Computed values

r2SCAN predicts that the (10-13) facet of UTi (space group #191) has an electron work function of 3.66 eV.

r²SCAN+rVV10 gives MnSnAs2 (space group I-42d) a mass density of 5.16 g/cc, an energy relative to competing phases of 62 meV per atom and a cohesive energy E_c of 3.47 eV/atom.

HSE06 gives Co4Fe8V3O18(PO4)3 (space group #5) a mean AM spin splitting at the HSE06 level of 0.238 eV.

r2SCAN gives FeIr (space group #187) a bulk modulus K of 251 GPa.

r2SCAN gives the (110) facet of Mg2Pd6Pt (space group #136) an electron work function of 4.64 eV.

r2SCAN gives ReMnGe2 (space group Pmc21) a magnetization M of 0.00 μB/atom.

r²SCAN+rVV10 gives HfZnP (space group #6) an average volume per atom of 16.7 Å^3/atom.

r²SCAN+U, by a search for non-collinear orders predicts that CaCu3O4 (space group Pm-3n) has a net moment μ_net with unconstrained spin directions of 0.00 μB per formula unit.

Measurements on CoS2 (Pa-3) find a density of 4.82 g/cm³ (cattierite, natural mineral, minor Ni and Fe). r²SCAN+rVV10 predicts that pyrite CoS2 has a mass density of 4.90 g/cc, an energy relative to competing phases of -39 meV per atom, a cohesive energy E_c of 4.22 eV/atom and a total density of states (TDOS) at E_F of 0.32 per eV per atom.

r²SCAN+rVV10 gives Sn2OS3 (space group #12) a formation energy from the elements of -0.81 eV/atom.

r2SCAN gives Y2Ti2Si3 (space group #15) a formation energy from the elements of -0.82 eV/atom.

r²SCAN+U gives Cu3OCl2 (space group C2/c) a mass density of 4.89 g/cc and a total density of states (TDOS) at E_F of 0.077 per eV per atom.

r2SCAN gives Li3Be2(PO4)F4 (space group #146) an average volume per atom of 10.1 Å^3/atom.

r²SCAN+U+rVV10 gives Hg2MnF6 (space group C2/c) a calculated band gap E_g of 1.35 eV.

r2SCAN gives Cr6B (space group #137) a largest local moment of 2.45 Bohr magnetons, a magnetization of 0.00 T and a magnitude of the spin polarisation of the Fermi-level density of states of 0.00 %.

r2SCAN predicts that CsMgBe3F9 (space group P-6c2) has a bulk modulus K of 53 GPa.

r2SCAN gives SrHfSnS5 (space group C2/m) a formation energy from the elements of -1.47 eV/atom.

r2SCAN gives MoFe3Au3ZnSn (space group #99) a formation energy from the elements of -0.02 eV/atom.

r2SCAN predicts that AgScIr2O6 (space group #12) (remark: the magnetic order is undecided) has a largest local moment of 0.46 Bohr magnetons, a magnetization of 0.16 T, a magnitude of the spin polarisation of the Fermi-level density of states of 100 % and a ferromagnetic stabilization energy relative to the lowest competing magnetic order of 3 meV per magnetic atom.

r2SCAN predicts that YGa3N4 (space group Pca21) has a magnetization M of 0.00 μB/atom.

r2SCAN predicts that VMn4H5 (space group #87) has an average volume per atom of 7.6 Å^3/atom.

r2SCAN predicts that BaLa3As3S (space group #132) has a calculated minimum direct band gap of 0.27 eV.

r2SCAN gives ZnAuF3 (space group P-1) a calculated band gap E_g of 0.00 eV.

r2SCAN predicts that Ti3Cr3GaGe2 (space group P-6) has a largest local moment of 2.43 Bohr magnetons, a magnetization of 0.42 T, a magnitude of the spin polarisation of the Fermi-level density of states of 6 % and a ferromagnetic stabilization energy relative to the lowest competing magnetic order of 119 meV per magnetic atom.

r²SCAN+rVV10 gives Ba4As2Te (space group Pnma) a formation energy from the elements of -1.57 eV/atom.

r2SCAN gives ordered In0.5Ga0.5O (space group #38) a mass density of 6.09 g/cc, an energy relative to competing phases of 43 meV per atom, a cohesive energy E_c of 4.38 eV/atom and a total density of states (TDOS) at E_F of 0.06 per eV per atom.

r2SCAN predicts that Ba2OsC2 (space group #69) has a magnetization M of 0.10 μB/atom.

PBEsol gives MgCuZn3 (space group #1) an average volume per atom of 14.5 Å^3/atom.

r2SCAN gives Ca2MnGeO6 (space group #14) an average volume per atom of 10.3 Å^3/atom.

r2SCAN gives YCo3Ti2N4 (space group #38) a formation energy from the elements of -1.08 eV/atom.

r2SCAN predicts that ZrTi2C3 (space group P-3m1) has a formation energy from the elements of -0.93 eV/atom.

r²SCAN+rVV10 gives AgMn4AsTe3 (space group #25) a magnetization M of 0.00 μB/atom.